DFT results

fcc Cu(111) / L12 Al3Li(111) junction, sequence from the lowest layer up, 19:4 near-coincidence of surface cells, strains within 1.3%, 23° rotation between one crystal's close-packed rows and the next's / DFT-r2SCAN (remark: this method missed its lab check; an idealized interface; a layer is distorted or partly rebuilt) / work of adhesion between bottom Cu and top Al3Li 2.39 J m⁻²
amorphous Ga2O3, Ga atom (bonded to 4 O; 3.52 Å from the defect) at an O vacancy holding one H (charge -1; as H on metal; the missing O was bonded to 3 Ga; nearest metals Ga at 1.3 Å, Ga at 1.6 Å, Ga at 2.6 Å, Ga at 3.5 Å and Ga at 3.5 Å) / LAK on r²SCAN geometries (remark: such values missed their lab check; a learned potential made the glass; metals trap two of the electrons, and in HSE06 such forms are almost never as stable as charge +1) / ⁷¹Ga quadrupolar coupling constant C_Q -21.2 MHz